Calculated properties

* As1 Li1 (space group P2$_{1}$/c): r2SCAN+rVV10 shear modulus 22 GPa, Young's modulus of elasticity 54 GPa
* Hf1 N2 Y1 (space group R-3m), C interstitial: r2SCAN (remark: with one N atom pushed out of its site) E$_{b}$ of one added C atom -3.74 eV, effective volume of one added carbon atom 12.1 Å3